DFT results

r2SCAN+rVV10 gives a sheet of Mo3 S1 Se4 Te1 (space group Cm, #8) (layer number N = 1) (remark: doubtful) an electron affinity of 4.14 eV.